DFT results

Ni in Fm-3m, solute Cd on the (100) surface, unreconstructed, with the step along [011], on the vicinal (9 -1 1) surface with terraces 11.0 Å wide, one Cd per 7.3 Å of step, with Cd as an adatom on the terrace; RPBE on rescaled PBEsol geometries; magnetic moment of Cd: 0.0 μB